1. polar o-HfO₂ (011) (bulk Pmn2_1, free-standing slab, 5 cation layers), indexed on a 3.4 × 5.1 × 3.8 Å cell, with 1 × (OH⁻ added on the positive face and H⁺ added on the negative face) per 43 Å² cell, faces named by its polarization as cut: one-shot HSE06 on r2SCAN+rVV10 orbitals and geometries (remark: not checked against measurements) E(parent bulk) − E(monoclinic P21/c bulk) 136.2 meV per cation
2. polar o-phase (Pca21) ZrO₂ (101) film with 4 layers of metal ions and vacuum on both sides, polar along c, both faces bare: r2SCAN on r2SCAN+rVV10 geometries (remark: not checked against measurements) E(parent bulk) − E(monoclinic P21/c bulk) 50.0 meV per cation, vacuum level difference between the polar faces (positive minus negative) -0.99 eV
3. a free-standing (001) film of 2 cation layers cut from polar orthorhombic (Pca21) Hf0.5Zr0.5O2, polar axis c, Hf and Zr in alternate planes, with 1 × (OH⁻ added on the positive face and H⁺ added on the negative face) per 26 Å² cell: one-shot HSE06 on r2SCAN+rVV10 orbitals and geometries (remark: not checked against measurements) E(parent bulk) − E(monoclinic P21/c bulk) 66.7 meV per cation